DFT results

- HfZrTi₂O₈ (space group Cm): PBE (remark: doubtful: it includes the strain energy of another functional's geometry) mixing enthalpy with respect to C2/m ZrTiO₄ and C2/m HfTiO₄ -0.183 meV/atom